Calculated properties

With DFT-r2SCAN, we obtain for a Si dangling bond (backed by two Si and one Ge) with added OH near the interface of SiO2 on Si0.5Ge0.5(001) strained to Si (0.8 Å deep in Si0.5Ge0.5, measured from interface 2) (remark: one site in one model; its depth differs with its charge; this method missed its lab check) an O–H interatomic distance, q = 0 of 0.965 Å, a harmonic wavenumber of the O-H stretching vibration for charge state 0 of 3774 cm-1, an O-H stretch wavenumber with anharmonic correction, charge 0 of 3601 cm-1, a harmonic O-D bond-stretching wavenumber, charge state q = 0 of 2747 cm-1 and an anharmonic stretch wavenumber of the O-D bond, charge 0 of 2655 cm-1.
With DFT-r2SCAN, we obtain for an O vacancy with added 2 H near the interface of amorphous SiO2 on β-Ga2O3(-201) (1.0 Å into the β-Ga2O3 from interface 1) (remark: one site in one model; the passivant doesn't stay bonded at the defect; this method missed its lab check) an O–H interatomic distance, q = +4 of 0.969 Å, a harmonic wavenumber of the O-H stretching vibration for charge state +4 of 3710 cm-1, an O-H stretch wavenumber with anharmonic correction, charge +4 of 3536 cm-1, a harmonic O-D bond-stretching wavenumber, charge state q = +4 of 2701 cm-1 and an anharmonic stretch wavenumber of the O-D bond, charge +4 of 2608 cm-1.